Simulation summary

Compound, Symmetry, System, Theory, Result
Co6IrNi5, Cmmm, uniaxially strained by +3% along [001], r2SCAN meta-GGA, largest Ir–ligand distance in the first coordination shell 2.610 angstrom; average transverse strain -0.917 %
Ba3IrO6, C2/m, +2.4% isotropic strain within the (010) plane, HSE06 hybrid DFT, largest Ir–ligand distance in the first coordination shell 1.949 angstrom; relative change in the (010) interplanar spacing -2.313 %